Computed values

| Formula | Space group | Functional | Result |
|---|---|---|---|
| Cu2MnTe3 | P2_1/m, no. 11 | r²SCAN+rVV10 | mean Bader basin volume (Cu) 13.7 Å³; mean Bader basin volume (Mn) 12.4 Å³; mean Bader basin volume (Te) 33.6 Å³ |
| ScNb5 | Cmmm | r2SCAN | mean Bader basin volume (Sc) 11.4 Å³; mean Bader basin volume (Nb) 20.2 Å³ |
| Bi3NZr5 | P6_3/mcm, no. 193 | r2SCAN | mean Bader basin volume (Zr) 16.5 Å³; mean Bader basin volume (Bi) 31.2 Å³; mean Bader basin volume (N) 12.8 Å³ |
| MnPt6Sn | P4/mmm, no. 123 | r2SCAN | mean Bader basin volume (Mn) 9.7 Å³; mean Bader basin volume (Pt) 17.0 Å³; mean Bader basin volume (Sn) 13.4 Å³ |
| BiRbRh2Sb | I4mm, no. 107 | r²SCAN+rVV10 | mean Bader basin volume (Rb) 27.1 Å³; mean Bader basin volume (Rh) 20.9 Å³; mean Bader basin volume (Bi) 33.1 Å³; mean Bader basin volume (Sb) 30.1 Å³ |
| As2ScY2 | P4/mbm, no. 127 | r2SCAN | mean Bader basin volume (Y) 16.7 Å³; mean Bader basin volume (Sc) 19.4 Å³; mean Bader basin volume (As) 30.5 Å³ |
| CuIn2Mn2Pd3 | R3m, no. 160 | r2SCAN | mean Bader basin volume (Mn) 12.1 Å³; mean Bader basin volume (Pd) 18.7 Å³; mean Bader basin volume (Cu) 14.6 Å³; mean Bader basin volume (In) 16.3 Å³ |
| LaMgRhIn3 | Pmma | r2SCAN | mean Bader basin volume (La) 24.5 Å³; mean Bader basin volume (Mg) 6.6 Å³; mean Bader basin volume (Rh) 25.7 Å³; mean Bader basin volume (In) 26.7 Å³ |
| Na4O5Se | P-1, no. 2 | r2SCAN | mean Bader basin volume (Na) 8.2 Å³; mean Bader basin volume (Se) 7.9 Å³; mean Bader basin volume (O) 16.0 Å³ |
| C4H5FO2 | P21/c | r²SCAN+rVV10 | mean Bader basin volume (C) 8.9 Å³; mean Bader basin volume (H) 5.2 Å³; mean Bader basin volume (O) 16.4 Å³; mean Bader basin volume (F) 15.1 Å³ |
| Cs2BeBr4 | Pnma | r²SCAN+rVV10 | mean Bader basin volume (Cs) 38.4 Å³; mean Bader basin volume (Be) 2.1 Å³; mean Bader basin volume (Br) 40.6 Å³ |
| InS3Sn2 | Immm, no. 71 | r2SCAN | mean Bader basin volume (In) 20.4 Å³; mean Bader basin volume (Sn) 21.9 Å³; mean Bader basin volume (S) 26.3 Å³ |
| Bi2GaSc6 | P-62m, no. 189 | r2SCAN | mean Bader basin volume (Sc) 15.1 Å³; mean Bader basin volume (Ga) 37.0 Å³; mean Bader basin volume (Bi) 43.2 Å³ |
| FH3K4 | Pm-3m, no. 221 | r2SCAN | mean Bader basin volume (K) 22.8 Å³; mean Bader basin volume (H) 19.4 Å³; mean Bader basin volume (F) 20.5 Å³ |
| BaF7Nb | Pa-3, no. 205 | r2SCAN | mean Bader basin volume (Ba) 22.8 Å³; mean Bader basin volume (Nb) 8.4 Å³; mean Bader basin volume (F) 12.9 Å³ |
| Am2(C2O4)3·6H2O | P-1, no. 2 | r²SCAN+rVV10 | mean Bader basin volume (Am) 16.7 Å³; mean Bader basin volume (H) 1.8 Å³; mean Bader basin volume (C) 5.0 Å³; mean Bader basin volume (O) 16.1 Å³ |
| AgNb4P2RbS20 | P1, no. 1 | r²SCAN+rVV10 | mean Bader basin volume (Rb) 28.7 Å³; mean Bader basin volume (Ag) 21.1 Å³; mean Bader basin volume (Nb) 12.1 Å³; mean Bader basin volume (P) 9.8 Å³; mean Bader basin volume (S) 25.8 Å³ |
| Bi2SSe2 | R-3m, no. 166 | r²SCAN+rVV10 | mean Bader basin volume (Bi) 23.5 Å³; mean Bader basin volume (Se) 33.4 Å³; mean Bader basin volume (S) 26.6 Å³ |
| B2Ta2V3 | C2/m, no. 12 | r2SCAN | mean Bader basin volume (Ta) 14.6 Å³; mean Bader basin volume (V) 11.6 Å³; mean Bader basin volume (B) 10.8 Å³ |
| NbRuTa4 | Cmmm, no. 65 | r2SCAN | mean Bader basin volume (Ta) 16.6 Å³; mean Bader basin volume (Nb) 15.9 Å³; mean Bader basin volume (Ru) 19.9 Å³ |
| CH10AlFN2O6P2 | Cmcm, no. 63 | r²SCAN+rVV10 | mean Bader basin volume (F) 13.5 Å³ |
| Ba4Ta2WO12 | R3m | r2SCAN | mean Bader basin volume (Ba) 21.6 Å³; mean Bader basin volume (Ta) 9.2 Å³; mean Bader basin volume (W) 8.9 Å³; mean Bader basin volume (O) 13.2 Å³ |
| Ca2P3Pd3 | Immm, no. 71 | r2SCAN | mean Bader basin volume (Ca) 13.1 Å³; mean Bader basin volume (Pd) 19.3 Å³; mean Bader basin volume (P) 19.4 Å³ |
| Pd7Au5 | C2/m | r2SCAN | mean Bader basin volume (Pd) 15.2 Å³; mean Bader basin volume (Au) 17.1 Å³ |